When RuV (No. 129) is calculated with G0W0 from r2SCAN, the lifetime of electrons at 2 eV by G0W0 is 6.2 fs, the inelastic mean free path of electrons at 2 eV by G0W0 is 1.5 nm, the inelastic mean free path of electrons at 5 eV by G0W0 is 1.3 nm, the lifetime of holes at 2 eV by G0W0 is 8.2 fs and the inelastic mean free path of holes at 2 eV by G0W0 is 2.7 nm.
We ran r2SCAN with the gap of HSE06, with independent particles on SrBaTe₂ (No. 166) and found that its film's extinction coefficient k at 248 nm is 1.21 and its film's refractive index n at 248 nm is 2.77.
We ran r²SCAN on PtAuInBi (P3m1) and found that its net magnetic moment is 0.00 μB/atom.
We ran r²SCAN on VTl₃Se₄ (No. 62) and found that its volume is 31.4 Å³/atom.